Relaxed structures from a DFT study of Mg at the coincidence interface of Rh(111) with N-terminated TiN(111)

They can include metastable forms and reference structures, such as a clean host or a free molecule. Learned potentials proposed many of the starting structures, and made any amorphous part.

A periodic cell (MgN52Rh95Ti39), relaxed in r2SCAN with the first 42 atoms held:
187
Lattice="10.7495 0 0 -5.3747 9.3093 0 -5.3747 3.1031 21.6533" pbc="T T T"
Ti 5.374 3.112 17.783
Ti -2.484 3.81 17.783
Ti 0.38 4.551 17.793
Ti 3.301 5.223 17.793
Ti -4.519 5.936 17.786
Ti -1.626 6.723 17.834
Ti 1.259 7.416 17.793
Ti -6.606 8.067 17.834
Ti -0.823 9.596 17.786
Ti -8.7 10.267 17.783
Ti -5.842 10.967 17.786
Ti -2.952 11.709 17.834
Ti -3.728 8.833 17.927
N 0.761 2.892 18.72
N 3.7 3.566 18.724
N -1.254 5.034 18.724
N 1.647 5.73 18.673
N -6.202 6.382 18.72
N -0.368 7.916 18.72
N 2.494 8.59 18.724
N -3.282 7.118 18.843
N -5.437 9.304 18.843
N -2.466 10.077 18.843
N -4.146 4.289 18.853
N 0.416 10.743 18.853
N -7.455 11.467 18.853
Rh -2.357 3.338 20.601
Rh 0.396 3.372 20.629
Rh 3.08 3.438 20.626
Rh -5.03 3.458 20.601
Rh -1.055 5.634 20.626
Rh -6.436 5.826 20.629
Rh -3.788 5.757 20.551
Rh -2.447 7.959 20.623
Rh 0.23 7.992 20.629
Rh -7.835 8.117 20.626
Rh -5.126 8.16 20.623
Rh -1.035 10.319 20.551
Rh -9.172 10.393 20.601
Rh -6.362 10.422 20.551
Rh -3.612 10.38 20.623
Rh 1.647 5.73 20.652
Rh 2.998 1.818 1.139
Rh 0.312 1.852 1.139
Rh 1.636 4.154 1.144
Rh -2.374 6.524 1.137
Rh 0.33 6.538 1.135
Rh 3.045 6.475 1.134
Rh 5.701 6.481 1.138
Rh -1.005 8.834 1.138
Rh 4.385 8.824 1.136
Rh 5.708 1.837 1.158
Rh 8.39 1.85 1.159
Rh 4.343 4.132 1.153
Rh -1.037 4.202 1.158
Rh 7.039 4.168 1.158
Rh -3.706 8.826 1.159
Rh 1.708 8.832 1.155
Rh -0.999 1.056 3.331
Rh 1.688 1.06 3.328
Rh 4.373 1.061 3.334
Rh -2.339 3.395 3.341
Rh 0.348 3.389 3.336
Rh 3.033 3.388 3.344
Rh 5.72 3.391 3.34
Rh -3.681 5.722 3.335
Rh -0.995 5.726 3.343
Rh 1.69 5.722 3.337
Rh 4.376 5.72 3.326
Rh -5.028 8.043 3.328
Rh -2.342 8.047 3.33
Rh 0.344 8.043 3.328
Rh 3.036 8.038 3.336
Rh 7.064 1.058 3.351
Rh -0.98 2.605 5.513
Rh 1.706 2.605 5.528
Rh 4.396 2.608 5.524
Rh 7.082 2.604 5.545
Rh -2.328 4.932 5.54
Rh 0.362 4.934 5.524
Rh 3.058 4.931 5.524
Rh 5.744 4.933 5.525
Rh -3.665 7.264 5.536
Rh -0.981 7.271 5.536
Rh 1.703 7.264 5.515
Rh 4.394 7.264 5.531
Rh -5.011 9.589 5.532
Rh -2.32 9.594 5.541
Rh 0.364 9.6 5.539
Rh 3.047 9.595 5.54
Rh -2.3 1.796 7.74
Rh 0.403 1.807 7.713
Rh 3.095 1.846 7.733
Rh -0.941 4.122 7.71
Rh -3.612 4.165 7.737
Rh 1.735 4.156 7.706
Rh 4.434 4.177 7.71
Rh -4.985 6.497 7.721
Rh -2.298 6.478 7.727
Rh 0.374 6.48 7.706
Rh 3.051 6.486 7.705
Rh -3.649 8.813 7.705
Rh -0.982 8.826 7.743
Rh 1.686 8.815 7.734
Rh 4.394 8.793 7.711
Rh 5.764 1.84 7.776
Rh -2.218 3.282 9.887
Rh 0.463 3.315 9.882
Rh 3.158 3.429 9.881
Rh 5.851 3.479 9.913
Rh -0.942 5.615 9.893
Rh 1.717 5.704 9.863
Rh 4.425 5.769 9.897
Rh -2.339 7.995 9.913
Rh 0.268 7.98 9.893
Rh 3.015 8.021 9.867
Rh -5.003 8.057 9.906
Rh -6.266 10.286 9.911
Rh -3.541 10.355 9.917
Rh -3.596 5.692 9.958
Rh -0.87 10.435 9.987
Mg 1.797 10.312 10.186
N -2.15 2.157 11.664
N -4.207 4.348 11.701
N -3.338 7.177 11.652
N 2.442 8.635 11.732
N -5.414 9.311 11.664
N -2.539 10.019 11.702
N 0.342 10.722 11.704
N 0.76 2.883 11.805
N 3.634 3.561 11.816
N -1.29 5.073 11.789
N 1.624 5.745 11.839
N 4.519 6.446 11.783
N -0.44 7.89 11.789
Ti 4.076 1.872 12.721
Ti 6.951 2.664 12.687
Ti -0.913 3.38 12.664
Ti 2 4.061 12.726
Ti 4.88 4.766 12.7
Ti -2.969 5.526 12.741
Ti -0.039 6.231 12.725
Ti 2.875 6.96 12.7
Ti -4.999 7.663 12.737
Ti -2.119 8.347 12.739
Ti 0.794 9.059 12.736
Ti -7.039 9.819 12.707
Ti -4.174 10.513 12.726
N 5.337 3.111 14.041
N -2.522 3.827 14.025
N -6.644 8.132 14.048
N 2.031 10.281 14.038
N -5.827 10.98 14.047
N 2.436 2.386 14.073
N 0.372 4.54 14.077
N 3.275 5.267 14.078
N -4.577 5.987 14.057
N -1.693 6.699 14.067
N 1.21 7.414 14.076
N -3.757 8.839 14.06
N -0.873 9.56 14.061
Ti -4.165 4.298 15.249
Ti 0.399 10.753 15.249
Ti -7.483 11.474 15.237
Ti 0.775 2.858 15.259
Ti 3.701 3.56 15.259
Ti -1.295 5.025 15.252
Ti 1.63 5.745 15.253
Ti -6.209 6.445 15.257
Ti -3.333 7.183 15.291
Ti -0.448 7.903 15.269
Ti 2.474 8.626 15.254
Ti -5.396 9.304 15.28
Ti -2.526 10.025 15.285
N 2.039 4.06 16.43
N -0.024 6.215 16.434
N 2.877 6.929 16.431
N -3.743 2.632 16.465
N -0.859 3.343 16.453
N 4.945 4.774 16.454
N -2.919 5.489 16.468
N -4.976 7.65 16.496
N -2.098 8.363 16.501
N 0.807 9.087 16.455
N -7.053 9.801 16.466
N -4.158 10.5 16.494
N -1.257 11.225 16.469

A periodic cell (MgN52Rh95Ti39), relaxed in r2SCAN with the first 42 atoms held:
187
Lattice="10.7495 0 0 -5.3747 9.3093 0 -5.3747 3.1031 21.6533" pbc="T T T"
Ti 5.374 3.112 17.783
Ti -2.484 3.81 17.783
Ti 0.38 4.551 17.793
Ti 3.301 5.223 17.793
Ti -4.519 5.936 17.786
Ti -1.626 6.723 17.834
Ti 1.259 7.416 17.793
Ti -6.606 8.067 17.834
Ti -0.823 9.596 17.786
Ti -8.7 10.267 17.783
Ti -5.842 10.967 17.786
Ti -2.952 11.709 17.834
Ti -3.728 8.833 17.927
N 0.761 2.892 18.72
N 3.7 3.566 18.724
N -1.254 5.034 18.724
N 1.647 5.73 18.673
N -6.202 6.382 18.72
N -0.368 7.916 18.72
N 2.494 8.59 18.724
N -3.282 7.118 18.843
N -5.437 9.304 18.843
N -2.466 10.077 18.843
N -4.146 4.289 18.853
N 0.416 10.743 18.853
N -7.455 11.467 18.853
Rh -2.357 3.338 20.601
Rh 0.396 3.372 20.629
Rh 3.08 3.438 20.626
Rh -5.03 3.458 20.601
Rh -1.055 5.634 20.626
Rh -6.436 5.826 20.629
Rh -3.788 5.757 20.551
Rh -2.447 7.959 20.623
Rh 0.23 7.992 20.629
Rh -7.835 8.117 20.626
Rh -5.126 8.16 20.623
Rh -1.035 10.319 20.551
Rh -9.172 10.393 20.601
Rh -6.362 10.422 20.551
Rh -3.612 10.38 20.623
Rh 1.647 5.73 20.652
Rh 0.292 1.843 1.137
Rh 2.979 1.81 1.138
Rh 1.614 4.144 1.133
Rh -2.395 6.516 1.137
Rh 0.31 6.53 1.131
Rh 3.027 6.464 1.132
Rh 5.682 6.473 1.137
Rh -1.025 8.827 1.138
Rh 4.367 8.814 1.136
Rh 5.688 1.827 1.165
Rh 8.369 1.841 1.16
Rh 4.326 4.122 1.157
Rh -1.061 4.193 1.154
Rh 7.018 4.158 1.16
Rh -3.726 8.818 1.159
Rh 1.689 8.822 1.154
Rh -1.03 1.04 3.331
Rh 1.648 1.046 3.329
Rh 4.334 1.046 3.338
Rh 7.035 1.039 3.348
Rh -2.37 3.378 3.343
Rh 0.313 3.376 3.329
Rh 2.987 3.376 3.341
Rh -3.716 5.707 3.332
Rh -1.03 5.708 3.34
Rh 1.652 5.702 3.329
Rh 4.336 5.703 3.323
Rh -5.063 8.027 3.334
Rh -2.378 8.03 3.325
Rh 0.31 8.023 3.322
Rh 3.002 8.019 3.337
Rh 5.681 3.378 3.351
Rh -1.036 2.573 5.529
Rh 1.65 2.577 5.532
Rh 4.344 2.58 5.535
Rh 7.03 2.583 5.535
Rh -2.378 4.91 5.535
Rh 0.308 4.91 5.521
Rh 3.004 4.911 5.521
Rh 5.693 4.907 5.514
Rh -3.718 7.243 5.538
Rh 1.656 7.25 5.521
Rh 4.351 7.242 5.533
Rh -1.033 7.252 5.525
Rh -5.064 9.559 5.545
Rh -2.373 9.572 5.523
Rh 0.31 9.577 5.523
Rh 2.997 9.572 5.53
Rh 8.392 1.742 7.747
Rh 0.329 1.761 7.732
Rh 2.995 1.815 7.722
Rh 5.663 1.819 7.734
Rh -1.01 4.092 7.713
Rh 1.661 4.13 7.706
Rh 7.077 4.127 7.722
Rh 4.36 4.166 7.707
Rh -2.37 6.443 7.722
Rh 0.308 6.451 7.702
Rh 2.999 6.462 7.701
Rh 5.705 6.461 7.712
Rh -3.729 8.767 7.73
Rh -1.071 8.783 7.725
Rh 1.623 8.776 7.705
Rh 4.351 8.758 7.753
Rh -2.3 3.217 9.914
Rh 0.386 3.288 9.891
Rh 3.066 3.407 9.891
Rh 5.75 3.427 9.871
Rh -3.628 5.589 9.949
Rh -1.007 5.583 9.882
Rh 1.656 5.679 9.863
Rh 4.341 5.746 9.87
Rh -2.391 7.941 9.894
Rh 0.231 7.976 9.895
Rh 2.875 8.026 9.882
Rh -3.638 10.333 9.916
Rh 1.553 10.325 9.896
Rh -6.384 10.231 9.981
Rh -1.038 10.398 9.95
Mg -5.038 7.936 10.131
N -3.384 7.221 11.645
N -2.037 2.189 11.71
N -4.178 4.372 11.663
N 4.597 6.512 11.747
N -5.396 9.33 11.713
N -2.51 10.047 11.676
N 0.384 10.717 11.679
N 0.789 2.891 11.807
N 3.661 3.573 11.797
N -1.263 5.099 11.802
N 1.649 5.751 11.841
N -0.418 7.91 11.791
N 2.525 8.597 11.782
Ti 7.007 2.661 12.607
Ti 4.112 1.888 12.721
Ti -0.862 3.42 12.697
Ti 2.032 4.064 12.726
Ti 4.911 4.788 12.666
Ti -2.946 5.56 12.717
Ti -0.008 6.257 12.724
Ti 2.924 6.94 12.701
Ti -2.094 8.366 12.724
Ti 0.858 9.082 12.685
Ti -7.007 9.839 12.736
Ti -4.149 10.524 12.73
Ti -4.975 7.678 12.87
N 5.369 3.124 14.014
N -2.503 3.84 14.025
N -0.848 9.569 14.049
N 2.05 10.293 14.025
N 2.467 2.398 14.068
N 0.397 4.555 14.086
N 3.307 5.274 14.07
N -4.554 5.99 14.059
N -1.681 6.714 14.059
N 1.231 7.422 14.077
N -6.627 8.14 14.078
N -3.727 8.862 14.074
N -5.798 10.994 14.068
Ti -4.155 4.311 15.221
Ti 0.417 10.761 15.231
Ti -7.472 11.492 15.241
Ti 0.796 2.871 15.267
Ti 3.719 3.569 15.254
Ti -1.278 5.043 15.256
Ti 1.644 5.749 15.253
Ti -6.194 6.446 15.272
Ti -3.309 7.196 15.302
Ti -0.429 7.92 15.258
Ti 2.496 8.623 15.25
Ti -5.377 9.319 15.306
Ti -2.511 10.035 15.281
N 2.055 4.066 16.432
N -0.012 6.223 16.432
N 2.886 6.934 16.436
N 0.816 9.096 16.45
N -3.733 2.637 16.458
N -0.85 3.353 16.452
N 4.96 4.774 16.455
N -2.908 5.493 16.468
N -4.963 7.656 16.505
N -2.081 8.37 16.501
N -7.047 9.81 16.468
N -4.145 10.509 16.502
N -1.24 11.231 16.463

A periodic cell (MgN52Rh95Ti39), relaxed in r2SCAN with the first 42 atoms held:
187
Lattice="10.7495 0 0 -5.3747 9.3093 0 -5.3747 3.1031 21.6533" pbc="T T T"
Ti 5.374 3.112 17.783
Ti -2.484 3.81 17.783
Ti 0.38 4.551 17.793
Ti 3.301 5.223 17.793
Ti -4.519 5.936 17.786
Ti -1.626 6.723 17.834
Ti 1.259 7.416 17.793
Ti -6.606 8.067 17.834
Ti -0.823 9.596 17.786
Ti -8.7 10.267 17.783
Ti -5.842 10.967 17.786
Ti -2.952 11.709 17.834
Ti -3.728 8.833 17.927
N 0.761 2.892 18.72
N 3.7 3.566 18.724
N -1.254 5.034 18.724
N 1.647 5.73 18.673
N -6.202 6.382 18.72
N -0.368 7.916 18.72
N 2.494 8.59 18.724
N -3.282 7.118 18.843
N -5.437 9.304 18.843
N -2.466 10.077 18.843
N -4.146 4.289 18.853
N 0.416 10.743 18.853
N -7.455 11.467 18.853
Rh -2.357 3.338 20.601
Rh 0.396 3.372 20.629
Rh 3.08 3.438 20.626
Rh -5.03 3.458 20.601
Rh -1.055 5.634 20.626
Rh -6.436 5.826 20.629
Rh -3.788 5.757 20.551
Rh -2.447 7.959 20.623
Rh 0.23 7.992 20.629
Rh -7.835 8.117 20.626
Rh -5.126 8.16 20.623
Rh -1.035 10.319 20.551
Rh -9.172 10.393 20.601
Rh -6.362 10.422 20.551
Rh -3.612 10.38 20.623
Rh 1.647 5.73 20.652
Rh 2.974 1.822 1.136
Rh 0.287 1.856 1.138
Rh 1.608 4.157 1.134
Rh -2.399 6.527 1.136
Rh 0.304 6.542 1.13
Rh 3.022 6.478 1.131
Rh 5.678 6.485 1.137
Rh -1.028 8.839 1.136
Rh 4.362 8.827 1.136
Rh 5.683 1.842 1.157
Rh 8.367 1.854 1.159
Rh 4.318 4.137 1.153
Rh -1.066 4.205 1.16
Rh 7.015 4.171 1.159
Rh -3.73 8.831 1.157
Rh 1.686 8.835 1.153
Rh -1.041 1.059 3.335
Rh 1.644 1.066 3.324
Rh 4.327 1.071 3.337
Rh 7.019 1.061 3.341
Rh 0.307 3.395 3.331
Rh 2.982 3.4 3.333
Rh 5.67 3.4 3.336
Rh -3.725 5.731 3.331
Rh -1.038 5.73 3.34
Rh 1.646 5.726 3.326
Rh 4.33 5.728 3.326
Rh 0.303 8.048 3.321
Rh 2.992 8.045 3.34
Rh -5.072 8.05 3.328
Rh -2.386 8.055 3.323
Rh -2.385 3.395 3.35
Rh -1.046 2.61 5.526
Rh 1.636 2.616 5.516
Rh 4.335 2.615 5.531
Rh 7.023 2.621 5.525
Rh -2.388 4.941 5.534
Rh 0.296 4.938 5.517
Rh 2.993 4.943 5.519
Rh 5.683 4.945 5.519
Rh -3.725 7.277 5.534
Rh -1.045 7.269 5.512
Rh 1.641 7.278 5.52
Rh 4.338 7.274 5.531
Rh -5.071 9.599 5.538
Rh -2.384 9.602 5.536
Rh 0.294 9.608 5.525
Rh 2.986 9.604 5.541
Rh 0.325 1.811 7.734
Rh 8.351 1.796 7.742
Rh 2.997 1.855 7.729
Rh 5.645 1.867 7.729
Rh -1.017 4.127 7.713
Rh 1.652 4.165 7.701
Rh 4.346 4.203 7.703
Rh 7.058 4.177 7.722
Rh -2.369 6.484 7.715
Rh 0.295 6.486 7.694
Rh 2.98 6.503 7.704
Rh 5.696 6.526 7.723
Rh -3.718 8.83 7.71
Rh -1.069 8.828 7.73
Rh 1.594 8.826 7.714
Rh 4.318 8.819 7.728
Rh -2.349 3.277 9.899
Rh 0.389 3.328 9.886
Rh 3.071 3.479 9.862
Rh 5.727 3.509 9.874
Rh -1.031 5.618 9.884
Rh -3.676 5.674 9.935
Rh 1.642 5.716 9.867
Rh 4.351 5.821 9.891
Rh -2.45 7.949 9.908
Rh 0.221 7.969 9.867
Rh -5.1 8.116 9.916
Rh 2.893 8.085 9.886
Rh -3.646 10.359 9.932
Rh 1.479 10.377 9.921
Rh -6.468 10.337 9.955
Mg -1.074 10.348 10.103
N -2.022 2.163 11.68
N -4.168 4.342 11.685
N -3.308 7.19 11.684
N -5.372 9.307 11.668
N -2.497 10.058 11.706
N 0.365 10.728 11.706
N 0.8 2.875 11.795
N 3.675 3.521 11.789
N -1.254 5.087 11.798
N 1.646 5.738 11.843
N 4.545 6.433 11.79
N -0.409 7.925 11.781
N 2.529 8.586 11.792
Ti 7.024 2.634 12.596
Ti -0.85 3.403 12.687
Ti 2.042 4.049 12.713
Ti 4.917 4.741 12.671
Ti -2.935 5.539 12.734
Ti -0.008 6.252 12.721
Ti 2.91 6.926 12.725
Ti -4.972 7.657 12.736
Ti -2.08 8.364 12.732
Ti 0.866 9.08 12.676
Ti -6.987 9.812 12.733
Ti -4.128 10.508 12.73
Ti 4.115 1.886 12.835
N 5.377 3.111 14.032
N -2.493 3.823 14.022
N 2.062 10.282 14.025
N 2.461 2.385 14.079
N 0.402 4.546 14.08
N 3.304 5.252 14.079
N -4.55 5.983 14.054
N -1.671 6.704 14.065
N 1.234 7.415 14.079
N -6.609 8.125 14.065
N -3.73 8.841 14.067
N -0.839 9.55 14.071
N -5.795 10.981 14.06
Ti -4.151 4.284 15.226
Ti 0.429 10.749 15.247
Ti -7.458 11.478 15.237
Ti 0.803 2.854 15.256
Ti 3.718 3.567 15.271
Ti -1.275 5.03 15.259
Ti 1.644 5.735 15.256
Ti -6.184 6.44 15.257
Ti -3.309 7.179 15.294
Ti -0.424 7.915 15.257
Ti 2.497 8.615 15.259
Ti -5.374 9.301 15.291
Ti -2.509 10.025 15.303
N 2.056 4.061 16.435
N -0.009 6.213 16.433
N 2.892 6.927 16.432
N -3.726 2.631 16.463
N -0.847 3.344 16.452
N 4.964 4.772 16.455
N -2.905 5.487 16.465
N -4.962 7.647 16.498
N -2.084 8.361 16.502
N 0.825 9.085 16.456
N -7.041 9.8 16.465
N -4.144 10.497 16.502
N -1.239 11.223 16.471

A periodic cell (MgN52Rh95Ti39), relaxed in r2SCAN with the first 42 atoms held:
187
Lattice="10.7495 0 0 -5.3747 9.3093 0 -5.3747 3.1031 21.6533" pbc="T T T"
Ti 5.374 3.112 17.783
Ti -2.484 3.81 17.783
Ti 0.38 4.551 17.793
Ti 3.301 5.223 17.793
Ti -4.519 5.936 17.786
Ti -1.626 6.723 17.834
Ti 1.259 7.416 17.793
Ti -6.606 8.067 17.834
Ti -0.823 9.596 17.786
Ti -8.7 10.267 17.783
Ti -5.842 10.967 17.786
Ti -2.952 11.709 17.834
Ti -3.728 8.833 17.927
N 0.761 2.892 18.72
N 3.7 3.566 18.724
N -1.254 5.034 18.724
N 1.647 5.73 18.673
N -6.202 6.382 18.72
N -0.368 7.916 18.72
N 2.494 8.59 18.724
N -3.282 7.118 18.843
N -5.437 9.304 18.843
N -2.466 10.077 18.843
N -4.146 4.289 18.853
N 0.416 10.743 18.853
N -7.455 11.467 18.853
Rh -2.357 3.338 20.601
Rh 0.396 3.372 20.629
Rh 3.08 3.438 20.626
Rh -5.03 3.458 20.601
Rh -1.055 5.634 20.626
Rh -6.436 5.826 20.629
Rh -3.788 5.757 20.551
Rh -2.447 7.959 20.623
Rh 0.23 7.992 20.629
Rh -7.835 8.117 20.626
Rh -5.126 8.16 20.623
Rh -1.035 10.319 20.551
Rh -9.172 10.393 20.601
Rh -6.362 10.422 20.551
Rh -3.612 10.38 20.623
Rh 1.647 5.73 20.652
Rh 2.988 1.831 1.135
Rh 0.304 1.864 1.143
Rh 1.624 4.167 1.13
Rh -2.384 6.537 1.135
Rh 3.039 6.487 1.131
Rh 5.693 6.492 1.137
Rh 0.321 6.553 1.131
Rh -1.013 8.846 1.137
Rh 4.377 8.837 1.137
Rh 5.698 1.851 1.157
Rh 8.383 1.863 1.159
Rh 4.334 4.145 1.153
Rh -1.049 4.214 1.153
Rh 7.03 4.18 1.158
Rh -3.715 8.839 1.157
Rh 1.7 8.845 1.153
Rh -1.014 1.077 3.337
Rh 1.673 1.081 3.328
Rh 4.356 1.087 3.329
Rh 7.048 1.08 3.337
Rh -2.353 3.418 3.341
Rh 0.334 3.418 3.326
Rh 3.01 3.415 3.334
Rh 5.7 3.415 3.342
Rh -3.697 5.745 3.334
Rh -1.012 5.749 3.336
Rh 1.674 5.74 3.323
Rh 4.358 5.742 3.326
Rh -5.043 8.063 3.327
Rh -2.356 8.066 3.323
Rh 0.329 8.063 3.329
Rh 3.02 8.059 3.335
Rh -1.006 2.633 5.521
Rh 1.679 2.634 5.521
Rh 4.372 2.637 5.53
Rh 7.059 2.641 5.53
Rh -2.348 4.969 5.538
Rh 0.334 4.955 5.507
Rh 3.029 4.967 5.518
Rh 5.723 4.968 5.523
Rh -3.684 7.298 5.538
Rh -1.002 7.303 5.537
Rh 1.68 7.3 5.517
Rh 4.377 7.294 5.529
Rh -5.029 9.619 5.536
Rh -2.356 9.626 5.516
Rh 0.336 9.627 5.521
Rh 3.034 9.629 5.521
Rh -2.33 1.83 7.722
Rh 0.373 1.839 7.724
Rh 3.05 1.88 7.718
Rh 5.706 1.9 7.716
Rh -3.64 4.225 7.735
Rh -0.965 4.168 7.707
Rh 1.699 4.196 7.697
Rh 4.396 4.231 7.707
Rh -5.01 6.55 7.726
Rh -2.308 6.525 7.735
Rh 0.348 6.518 7.709
Rh 3.022 6.53 7.703
Rh -6.378 8.838 7.72
Rh -3.662 8.848 7.71
Rh -1.005 8.854 7.739
Rh 1.663 8.851 7.686
Rh 1.72 5.715 9.846
Rh 1.625 10.454 9.842
Rh -2.263 3.32 9.899
Rh 0.43 3.357 9.887
Rh 3.113 3.473 9.886
Rh 5.811 3.542 9.91
Rh -0.983 5.627 9.89
Rh 4.395 5.841 9.886
Rh -2.344 8.04 9.919
Rh -5.041 8.146 9.921
Rh 2.98 8.098 9.875
Rh -3.575 10.392 9.919
Rh -0.95 10.516 9.924
Rh -3.616 5.767 9.952
Mg 0.341 8.042 9.98
Rh -6.412 10.355 9.951
N -2.052 2.152 11.685
N -4.199 4.32 11.699
N -3.323 7.158 11.668
N -5.401 9.296 11.666
N -2.528 10.003 11.693
N 0.355 10.647 11.664
N 0.777 2.871 11.799
N 3.642 3.536 11.808
N -1.277 5.069 11.797
N 1.613 5.737 11.833
N 4.528 6.418 11.796
N 2.44 8.563 11.776
N -0.446 7.888 11.852
Ti 6.98 2.599 12.579
Ti 4.09 1.846 12.724
Ti -0.88 3.381 12.687
Ti 2.013 4.048 12.724
Ti 4.896 4.729 12.695
Ti -2.963 5.506 12.734
Ti -0.039 6.231 12.735
Ti 2.882 6.913 12.707
Ti -4.994 7.636 12.732
Ti -7.03 9.782 12.708
Ti -4.162 10.502 12.731
Ti -2.107 8.337 12.756
Ti 0.819 9.052 12.791
N 5.356 3.09 14.026
N -2.513 3.812 14.025
N 2.041 10.271 14.026
N 2.448 2.374 14.068
N 0.38 4.531 14.087
N 3.284 5.244 14.082
N -4.567 5.971 14.055
N -1.692 6.683 14.081
N 1.221 7.394 14.097
N -6.634 8.116 14.057
N -3.751 8.825 14.066
N -0.87 9.551 14.072
N -5.813 10.962 14.05
Ti -4.161 4.276 15.232
Ti 0.405 10.749 15.246
Ti -7.482 11.461 15.225
Ti 0.782 2.845 15.262
Ti 3.699 3.55 15.259
Ti -1.286 5.016 15.265
Ti 1.633 5.734 15.257
Ti -6.202 6.429 15.259
Ti -3.332 7.17 15.296
Ti -0.446 7.897 15.281
Ti 2.486 8.605 15.265
Ti -5.388 9.295 15.285
Ti -2.517 10.018 15.289
N 2.047 4.049 16.434
N -0.023 6.206 16.44
N 2.884 6.921 16.437
N -3.738 2.625 16.463
N -0.856 3.335 16.452
N 4.951 4.764 16.451
N -2.918 5.479 16.466
N -4.973 7.642 16.498
N -2.096 8.357 16.505
N 0.814 9.081 16.457
N -7.05 9.794 16.466
N -4.156 10.492 16.497
N -1.251 11.219 16.468
